Computed values

RuTi (space group Pm-3m), Cl trapped at a vacancy of Ru, Cl next to 4 Ti and 1 Ru / PBEsol on rescaled r2SCAN geometries (remark: not checked against measurements) / E$_{b}$ of interstitial Cl to the vacancy (no ZPE, E$_{b}$ > 0 for attraction): 4.61 eV / energy released when the vacancy captures an interstitial Cl atom (positive if exothermic, with r²SCAN zero-point correction): 4.64 eV
ZrSi2 (space group Cmcm), Cl trapped at a vacancy of Zr, Cl next to 3 Zr and 7 Si, host Si displaced off the lattice sites / RPBE on rescaled r2SCAN geometries (remark: not checked against measurements) / E$_{b}$ of interstitial Cl to the vacancy (no ZPE, E$_{b}$ > 0 for attraction): 2.21 eV / energy released when the vacancy captures an interstitial Cl atom (positive if exothermic, with r²SCAN zero-point correction): 2.21 eV
vanadium aluminium carbide (space group P6$_{3}$/mmc), V_C–Cl complex, chlorine with 6 V in its first coordination shell / PBEsol on rescaled r2SCAN geometries (remark: not checked against measurements) / E$_{b}$ of interstitial Cl to the vacancy (no ZPE, E$_{b}$ > 0 for attraction): 2.29 eV / energy released when the vacancy captures an interstitial Cl atom (positive if exothermic, with r²SCAN zero-point correction): 2.28 eV
NbN (space group P-6m2), Cl trapped at a vacancy of Nb, Cl next to 6 N and 8 Nb / r2SCAN (remark: not checked against measurements; the small cell strains the interstitial, raising its energy) / E$_{b}$ of interstitial Cl to the vacancy (no ZPE, E$_{b}$ > 0 for attraction): 4.87 eV / vacancy trapping energy of interstitial chlorine with zero-point correction (positive when trapping is favorable): 4.90 eV
Fe (space group Im-3m), Cl trapped at a vacancy, ferromagnetic, Cl next to 14 Fe / RPBE (remark: not checked against measurements; the small cell strains the interstitial, raising its energy) / E$_{b}$ of interstitial Cl to the vacancy (no ZPE, E$_{b}$ > 0 for attraction): 4.13 eV / vacancy trapping energy of interstitial chlorine with zero-point correction (positive when trapping is favorable): 4.18 eV
Ta$_{2}$AlC (space group P6$_{3}$/mmc), V_C–Cl complex, Cl coordination: 6 Ta + 6 C / r2SCAN+rVV10 on rescaled r2SCAN geometries (remark: not checked against measurements; a site further from the vacancy may bind it more) / E$_{b}$ of interstitial Cl to the vacancy (no ZPE, E$_{b}$ > 0 for attraction): -1.10 eV / energy released when the vacancy captures an interstitial Cl atom (positive if exothermic, with r²SCAN zero-point correction): -1.10 eV